DFT results

PBEsol+DMFT gives Mo₃Pt₁₂Al in No. 123 a highest long-lived on-site d-electron moment in the paramagnetic (PM) phase of 1.037 μB, a largest instantaneous d-electron local moment of 2.051 μB and a ratio of the quasiparticle effective mass to the band mass of 1.367.

PBEsol+DMFT gives TiC in P63/mmc (at 4 GPa) a highest long-lived on-site d-electron moment in the paramagnetic (PM) phase of 0.058 μB, a largest instantaneous d-electron local moment of 1.467 μB and a ratio of the quasiparticle effective mass to the band mass of 1.055.

PBEsol+DMFT gives TiWO₄ in No. 12 (on the lattice of TiVO4) a highest long-lived on-site d-electron moment in the paramagnetic (PM) phase of 0.116 μB, a largest instantaneous d-electron local moment of 1.277 μB and a ratio of the quasiparticle effective mass to the band mass of 1.096.

PBEsol+DMFT predicts that VPd₄Au₃ in No. 69 (-2% biaxial strain in the (001) plane) has a highest long-lived on-site d-electron moment in the paramagnetic (PM) phase of 2.135 μB and a largest instantaneous d-electron local moment of 2.648 μB.

PBEsol+DMFT predicts that MnAu₅ in No. 65 has a highest long-lived on-site d-electron moment in the paramagnetic (PM) phase of 3.952 μB and a largest instantaneous d-electron local moment of 4.024 μB.

PBEsol+DMFT predicts that Mo₂Ag₃Co₃ in No. 38 (-3% uniaxial strain along [010]) has a highest long-lived on-site d-electron moment in the paramagnetic (PM) phase of 0.323 μB, a largest instantaneous d-electron local moment of 1.868 μB and a ratio of the quasiparticle effective mass to the band mass of 1.421.

PBEsol+DMFT predicts that BaTiAs₂ in No. 194 (on the lattice of BaHfAs2) has a highest long-lived on-site d-electron moment in the paramagnetic (PM) phase of 0.050 μB, a largest instantaneous d-electron local moment of 1.486 μB and a ratio of the quasiparticle effective mass to the band mass of 1.105.

PBEsol+DMFT predicts that Fe2Pd3Ni3 in Pmmm has a highest long-lived on-site d-electron moment in the paramagnetic (PM) phase of 2.793 μB and a largest instantaneous d-electron local moment of 2.938 μB.

PBEsol+DMFT predicts that TaVZr₂Se₈ in No. 2 has a highest long-lived on-site d-electron moment in the paramagnetic (PM) phase of 1.982 μB, a largest instantaneous d-electron local moment of 2.425 μB and a ratio of the quasiparticle effective mass to the band mass of 3.059.

PBEsol+DMFT predicts that Ba₂NiF₆ in No. 139 has a highest long-lived on-site d-electron moment in the paramagnetic (PM) phase of 1.927 μB and a largest instantaneous d-electron local moment of 1.945 μB.

PBEsol+DMFT gives Co₄Pd in No. 166 a highest long-lived on-site d-electron moment in the paramagnetic (PM) phase of 1.039 μB, a largest instantaneous d-electron local moment of 1.704 μB and a ratio of the quasiparticle effective mass to the band mass of 2.480.

PBEsol+DMFT gives HfMnRhFe in No. 93 a highest long-lived on-site d-electron moment in the paramagnetic (PM) phase of 3.618 μB and a largest instantaneous d-electron local moment of 3.771 μB.